Simulation summary

[PBEsol] ordered KTa₀.₅Nb₀.₅O₃ in Pm, #6, neutral V(O) (site 5 of 5), 30-atom supercell, elemental reference states (remark: doubtful): E_form = 5.7 eV